1. Al1 Sb1 Te1 Zn1 in R3m: Boltzmann equation in r2SCAN share of the lattice thermal conductivity that is tunnelling between modes at 300 K by the Boltzmann equation in r2SCAN 0.26 %, ratio of the best direction's lattice thermal conductivity to the worst's at 300 K by the Boltzmann equation in r2SCAN 1.11, lattice thermal conductivity in its worst direction at 300 K by the Boltzmann equation in r2SCAN 14.43 W/(m K), mean width of the phonons, as a share of their frequency, at 300 K by the Boltzmann equation in r2SCAN 0.67 %, mean lattice thermal conductivity at 300 K by the Boltzmann equation in r2SCAN 15.51 W/(m K)
2. Ca2 Hf7 O16 in R-3: Boltzmann equation in r2SCAN share of the lattice thermal conductivity that is tunnelling between modes at 300 K by the Boltzmann equation in r2SCAN 13.30 %, ratio of the best direction's lattice thermal conductivity to the worst's at 300 K by the Boltzmann equation in r2SCAN 1.01, lattice thermal conductivity in its worst direction at 300 K by the Boltzmann equation in r2SCAN 4.74 W/(m K), mean width of the phonons, as a share of their frequency, at 300 K by the Boltzmann equation in r2SCAN 2.67 %, mean lattice thermal conductivity in r2SCAN at 300 K 4.75 W/(m K)
3. Al2 Ge1 N4 Zn1 in I-42m: Boltzmann equation in r2SCAN share of the lattice thermal conductivity that is tunnelling between modes at 300 K by the Boltzmann equation in r2SCAN 0.23 %, ratio of the best direction's lattice thermal conductivity to the worst's at 300 K by the Boltzmann equation in r2SCAN 1.11, lattice thermal conductivity in its worst direction at 300 K by the Boltzmann equation in r2SCAN 73.56 W/(m K), mean width of the phonons, as a share of their frequency, at 300 K by the Boltzmann equation in r2SCAN 0.43 %, mean lattice thermal conductivity in r2SCAN at 300 K 79.04 W/(m K)
4. gallium sesquitelluride (Ga2Te3) in Cc: Boltzmann equation in r2SCAN+rVV10 share of the lattice thermal conductivity that is tunnelling between modes at 300 K by the Boltzmann equation in r2SCAN 1.86 %, ratio of the lattice thermal conductivity in r2SCAN with dispersion forces at 300 K in the best direction to that in the worst 1.44, lattice thermal conductivity in r2SCAN with dispersion forces at 300 K in the worst direction 2.60 W/(m K), mean width of the phonons, as a share of their frequency, in r2SCAN with dispersion forces at 300 K 1.1 %, mean lattice thermal conductivity at 300 K by the Boltzmann equation in r2SCAN 3.24 W/(m K); vs measured: Ga2Te3 (F-43m): thermal conductivity 0.5 W/(m K) (lowest value, nearly temperature independent)
5. Mn1 S14 Si2 Y6 in P3: Boltzmann equation in r2SCAN share of the lattice thermal conductivity that is tunnelling between modes at 300 K by the Boltzmann equation in r2SCAN 13.74 %, mean width of the phonons, as a share of their frequency, in r2SCAN at 300 K 2.0 %
6. CuAlTe2 in I-42d: Boltzmann equation in r2SCAN+rVV10 share of the lattice thermal conductivity that is tunnelling between modes at 300 K by the Boltzmann equation in r2SCAN 1.00 %, ratio of the best direction's lattice thermal conductivity to the worst's at 300 K by the Boltzmann equation in r2SCAN 1.03, lattice thermal conductivity in its worst direction at 300 K by the Boltzmann equation in r2SCAN 10.71 W/(m K), mean width of the phonons, as a share of their frequency, at 300 K by the Boltzmann equation in r2SCAN 0.90 %, mean lattice thermal conductivity at 300 K by the Boltzmann equation in r2SCAN 10.94 W/(m K); vs measured: thermal conductivity 0.032 W/(cm K) (chalcopyrite)
7. ilmenite cadmium metastannate: Boltzmann equation in r2SCAN share of the lattice thermal conductivity that is tunnelling between modes at 300 K by the Boltzmann equation in r2SCAN 2.85 %, ratio of the best direction's lattice thermal conductivity to the worst's at 300 K by the Boltzmann equation in r2SCAN 1.46, lattice thermal conductivity in its worst direction at 300 K by the Boltzmann equation in r2SCAN 6.38 W/(m K), mean width of the phonons, as a share of their frequency, at 300 K by the Boltzmann equation in r2SCAN 1.71 %, mean lattice thermal conductivity at 300 K by the Boltzmann equation in r2SCAN 8.32 W/(m K)
8. Ba3 O7 Sr4 in Immm: Boltzmann equation in r2SCAN share of the lattice thermal conductivity that is tunnelling between modes at 300 K by the Boltzmann equation in r2SCAN 20.84 %, ratio of the best direction's lattice thermal conductivity to the worst's at 300 K by the Boltzmann equation in r2SCAN 1.29, lattice thermal conductivity in its worst direction at 300 K by the Boltzmann equation in r2SCAN 1.96 W/(m K), mean width of the phonons, as a share of their frequency, at 300 K by the Boltzmann equation in r2SCAN 7.29 %, mean lattice thermal conductivity in r2SCAN at 300 K 2.21 W/(m K)
9. calcite-type gallium orthoborate in R-3c: Boltzmann equation in r2SCAN share of the lattice thermal conductivity that is tunnelling between modes at 300 K by the Boltzmann equation in r2SCAN 2.00 %, ratio of the best direction's lattice thermal conductivity to the worst's at 300 K by the Boltzmann equation in r2SCAN 1.04, lattice thermal conductivity in its worst direction at 300 K by the Boltzmann equation in r2SCAN 16.93 W/(m K), mean width of the phonons, as a share of their frequency, at 300 K by the Boltzmann equation in r2SCAN 1.10 %, mean lattice thermal conductivity at 300 K by the Boltzmann equation in r2SCAN 17.13 W/(m K), mean lattice thermal conductivity in r2SCAN at 300 K in grains of 20 nm 6.81 W/(m K)
10. Ag1 Cd1 Cu1 Si1 Te4 in I-4: Boltzmann equation in r2SCAN share of the lattice thermal conductivity that is tunnelling between modes at 300 K by the Boltzmann equation in r2SCAN 3.76 %, ratio of the best direction's lattice thermal conductivity to the worst's at 300 K by the Boltzmann equation in r2SCAN 1.16, lattice thermal conductivity in its worst direction at 300 K by the Boltzmann equation in r2SCAN 1.90 W/(m K), mean width of the phonons, as a share of their frequency, at 300 K by the Boltzmann equation in r2SCAN 2.90 %, mean lattice thermal conductivity at 300 K by the Boltzmann equation in r2SCAN 2.11 W/(m K)
11. K1 La2 Nb1 O6 in C2/m: Boltzmann equation in r2SCAN share of the lattice thermal conductivity that is tunnelling between modes at 300 K by the Boltzmann equation in r2SCAN 11.06 %, ratio of the best direction's lattice thermal conductivity to the worst's at 300 K by the Boltzmann equation in r2SCAN 1.52, lattice thermal conductivity in r2SCAN at 300 K in the worst direction 3.02 W/(m K), mean width of the phonons, as a share of their frequency, at 300 K by the Boltzmann equation in r2SCAN 2.41 %, mean lattice thermal conductivity at 300 K by the Boltzmann equation in r2SCAN 3.85 W/(m K)
12. Ge5 Te6 in R-3m: Boltzmann equation in r2SCAN+rVV10 share of the lattice thermal conductivity that is tunnelling between modes at 300 K by the Boltzmann equation in r2SCAN 16.95 %, mean width of the phonons, as a share of their frequency, at 300 K by the Boltzmann equation in r2SCAN 2.46 %